Computed values

[ωB97X-D3(BJ)] gaseous MgI(NH2)⁺, doublet, cation of: amidoiodomagnesium: Mg-I internuclear distance = 2.446 angstrom, Mg-N internuclear distance = 2.101 angstrom, ∠I–Mg–N = 180 °